Calculated properties

PBEsol ΔSCF on HSE06 geometries run on SiO2/GaN (polar faces), N atom (bonded to 3 Ga at 1.93 to 1.98 Å and 1 Ge at 1.99 Å; bonded to the added Ge; 1.4 Å into the GaN from the interface at the Ga face (0001) of GaN) at a Ga dangling bond (backed by three N) with Ge in place of the Ga (charge 0; 0.4 Å into the GaN from the interface at the Ga face (0001) of GaN) in a stack (remark: atoms' shifts narrowly missed their lab check; one small model of the interface) finished: N 1s XPS peak shift towards higher binding energy from the mean peak position inside defect-free GaN = -0.43 eV, N 1s ΔBE (initial-state part, ref. mean BE inside GaN without the defect) = -0.37 eV, final-state shift ΔE_fin(N 1s) relative to the defect-free GaN interior mean = -0.06 eV